crystal & symmetry & functional & result \\
\hline
LiZnPS4 & I-4 & r2SCAN & bulk modulus 34 GPa \\
ScTi$_3$Cu$_2$ & P4mm, #99 & r2SCAN & mean Bader charge (Sc) 1.20 e; mean Bader charge (Ti) 0.55 e; mean Bader charge (Cu) -1.30 e \\
Pd$_8$Au & I4/mmm, #139 & r2SCAN & colour CIELAB (L*) 86; colour CIELAB (a*) 0.00; colour CIELAB (b*) 4; colour CIELAB (C*) 4 \\
CaSc$_3$(BO$_3$)$_4$ & R32, #155 & r2SCAN & shear modulus 50.3 GPa; Young's modulus 135 GPa; Poisson ratio 0.34; density 3.09 g/cm³; hydrostatic bulk modulus 134 GPa; universal anisotropy index 2.0 \\
YB5O9 & P21/c & r2SCAN & bulk over shear modulus 1.59; longitudinal sound speed 7.08 km/s; transverse sound speed 4.14 km/s; mean sound speed 4.59 km/s; Debye temperature 652 K; minimum lattice thermal conductivity 1.9 W/(m K) \\
NbVMo6 & Amm2 & r2SCAN & interband ε2 (0.5 eV) 49; interband ε2 (0.75 eV) 27; interband ε2 (1 eV) 37; interband ε2 (1.25 eV) 40; interband ε2 (1.5 eV) 34; interband ε2 (2 eV) 28 \\
K$_4$TlI$_5$ & I4/m, #87 & r²SCAN shifted to the HSE06 gap + SOC & onset of direct absorption at 1 per μm 3.58 eV; theoretical onset above band gap 0.00 eV; onset of direct absorption at 10 per μm 3.58 eV; direct absorption at 589 nm 0.00 per μm; efficiency of an ideal solar cell 0.5 μm thick by direct absorption 1.0 % \\
Na2Se2O7 & P-1 & r2SCAN & elastic constant (C44) 12.9 GPa; elastic constant (C55) 18.6 GPa; elastic constant (C66) 15.0 GPa; elastic constant (C14) 1.9 GPa; elastic constant (C15) 1.5 GPa; elastic constant (C16) -3.2 GPa \\